Calculated properties

We ran DFT-LDA on tetragonal In₃O₄ (space group I4₁/amd, No. 141) and found that its density of states within about 0.4 eV of the Fermi energy is 0.197 states/eV per atom.